{"formula": "slab of Ge(111) whose top-layer atoms are each capped with one H", "case": "etch step (*Ge)3GeH + HF(g) + HF(g) → (*Ge)3GeF + HF(g) + H2(g) (HF replacing H, with a second HF as the proton's relay), 1.25 nm² cell", "xc": "r2SCAN+rVV10", "bond length d_Ge–F in the product for the bond formed in the reaction [angstrom]": 1.77}
{"formula": "amorphous In-Ga-Zn oxide (In:Ga:Zn = 4:1:1)", "case": "In atom (neighbours O at 2.05, 2.14, 2.16 and 2.25 Å; nearest metal In at 3.38 Å; 1.98 Å from the defect) at an O vacancy (charge +1; the missing O was bonded to 2 In and 1 Ga; nearest metals In at 1.9 Å, In at 2.0 Å, Ga at 2.8 Å, In at 3.2 Å and In at 4.0 Å)", "xc": "HSE06 on r2SCAN geometries", "remark": "a learned potential made the glass; it may ionize in a larger cell; this form is never the stable one in HSE06", "Ns↑ − Ns↓ in the atom's PAW sphere [electrons]": 0.059, "p spin population ρp inside the atom's PAW sphere [electrons]": 0.046, "local d spin magnetization in the PAW sphere [electrons]": 0.008}
{"formula": "AlMe3 adsorbed on Si0.5Ge0.5(100)-(2×1), with one Cl on each dimer atom", "case": "coverage 0.82 per nm², intact", "xc": "RPA@PBEsol//r2SCAN+rVV10", "remark": "not checked against measurements; one random arrangement of the alloy; counts from the monomer, though the vapour can be largely dimers; at best metastable, as a reacted form is lower in r2SCAN+rVV10", "E_ads (negative for stable adsorption) [eV]": -0.31}
{"formula": "bare alpha-Al2O3 (0001)", "case": "N atom (in C8H24N4Ta; bonded to 2 C and Ta, and to Al of the surface; one of 2 alike) of reacted Ta(NMe2)5 (split into C8H24N4Ta (on Al and O) and C2H6N (on Al)), coverage 0.73 per nm²", "xc": "r2SCAN ΔSCF on r2SCAN+rVV10 geometries", "remark": "not checked against measurements; other products may be lower", "core-level N 1s binding-energy shift (relative to N bonded to 2 C and Ta in gaseous Ta(NMe2)5, the mean over its unlike such atoms) [eV]": 1.45, "initial-state part of the N 1s shift (relative to N bonded to 2 C and Ta in gaseous Ta(NMe2)5, the mean over its unlike such atoms) [eV]": 2.06, "final-state (screening) part of the N 1s shift (relative to N bonded to 2 C and Ta in gaseous Ta(NMe2)5, the mean over its unlike such atoms) [eV]": -0.61}